DFT results

[LAK on r²SCAN geometries] a-InZnO (In:Zn = 1:2), O atom (bonded to 1 In and 3 Zn; 3.91 Å from the defect) at interstitial H (charge -1; as H on metal; nearest metals Zn at 1.6 Å, In at 1.9 Å, Zn at 2.7 Å, Zn at 2.8 Å and Zn at 2.8 Å) (remark: such values missed their lab check; a learned potential made the glass; the structure isn't a minimum in HSE06; usually not the lowest form at this charge): quadrupole coupling C_Q of ¹⁷O = -1.47 MHz
[r²SCAN with semicore states] amorphous In-Ga-Zn oxide (In:Ga:Zn = 3:1:2), O atom (bonded to 1 In, 1 Ga and 2 Zn at 1.84 to 2.13 Å), defect-free, quenched sample 2 (remark: such values missed their lab check; a learned potential made the glass): quadrupole coupling C_Q of ¹⁷O = -2.24 MHz
[r2SCAN] a-InGaZnO (In:Ga:Zn = 1:1:4), O atom (bonded to 3 In and 1 Zn; 3.75 Å from the defect) at interstitial H (charge -1; as a hydroxyl; nearest metals Ga at 2.5 Å, In at 2.5 Å, In at 2.6 Å, In at 2.7 Å and Zn at 2.8 Å) (remark: such values missed their lab check; a learned potential made the glass; it may ionize in a larger cell; metals trap two of the electrons, and in HSE06 such forms are almost never as stable as charge +1; includes a lasting rearrangement of the glass): quadrupole coupling C_Q of ¹⁷O = -2.00 MHz, field-gradient asymmetry η = 0.74
[HSE06 on r²SCAN geometries] a-InGaZnO (In:Ga:Zn = 2:1:1), O atom (bonded to 2 In and 2 Zn; 2.80 Å from the defect) at interstitial H (charge +1; as a hydroxyl; nearest metals Zn at 2.3 Å, Ga at 2.4 Å, Zn at 2.9 Å, Zn at 3.0 Å and In at 3.0 Å) (remark: such values missed their lab check; a learned potential made the glass; the structure isn't a minimum in HSE06): quadrupole coupling C_Q of ¹⁷O = -1.95 MHz
[LAK on r²SCAN geometries] a-InGaZnO (In:Ga:Zn = 3:1:1), O atom (bonded to 4 In; 3.72 Å from the defect) at interstitial H (charge +1; as a hydroxyl; nearest metals Ga at 2.6 Å, In at 2.6 Å, In at 2.6 Å, In at 3.0 Å and Zn at 3.2 Å) (remark: such values missed their lab check; a learned potential made the glass): quadrupole coupling C_Q of ¹⁷O = 2.00 MHz
[r2SCAN] a-InZnO (In:Zn = 5:1), O atom (bonded to 4 In; 2.96 Å from the defect) at an O vacancy holding two H (charge 0; as two H on metals; the missing O was bonded to 4 In and 1 Zn; nearest metals Zn at 1.7 Å, In at 2.4 Å, In at 2.6 Å, In at 2.7 Å and In at 2.7 Å) (remark: such values missed their lab check; a learned potential made the glass): quadrupole coupling C_Q of ¹⁷O = -1.90 MHz, field-gradient asymmetry η = 0.83
[r2SCAN] amorphous Ga2O3 (a-Ga2O3), O atom (neighbours Ga at 1.88 Å (which has 4 O), Ga at 1.89 Å (4 O), Ga at 1.95 Å (5 O); 1.97 Å from the defect) at an O vacancy (charge +2; the missing O was bonded to 2 Ga; nearest metals Ga at 2.4 Å, Ga at 2.7 Å, Ga at 3.0 Å, Ga at 3.3 Å and Ga at 3.5 Å) (remark: such values missed their lab check; a learned potential made the glass): quadrupole coupling C_Q of ¹⁷O = 6.24 MHz, field-gradient asymmetry η = 0.42
[r2SCAN] a-InGaZnO (In:Ga:Zn = 1:3:2), O atom (bonded to 1 Ga and 2 Zn; 3.64 Å from the defect) at an O vacancy holding one H (charge -1; as H on metal; the missing O was bonded to 3 Ga and 1 Zn; nearest metals Ga at 2.0 Å, Ga at 2.2 Å, Ga at 2.4 Å, Zn at 2.4 Å and Ga at 3.0 Å) (remark: such values missed their lab check; a learned potential made the glass; it may ionize in a larger cell; metals trap two of the electrons, and in HSE06 such forms are almost never as stable as charge +1; includes a lasting rearrangement of the glass): quadrupole coupling C_Q of ¹⁷O = 5.36 MHz, field-gradient asymmetry η = 0.31